DFT results

compound	symmetry	system	functional	result
InGaCrAlO6	R3	-	SevenNet-l3i5 (machine-learned potential)	bulk modulus B 191 GPa
MgIn3Sn2	-	(010)-oriented film, film thickness ~14 Å, plane indexed on the ordered lattice, Ge replacing the outermost Sn atoms	TM	workfunction 4.13 eV
Ca3YHf2As6	C2/m	(010) surface, 17.8 Å film	MS0	workfunction 4.50 eV
AuHf(001) slab	P4/nmm	6.3 Å thick layer	DFT-LDA	electronic density of states near the Fermi level (within about 0.2 eV) 2.044 states/eV per atom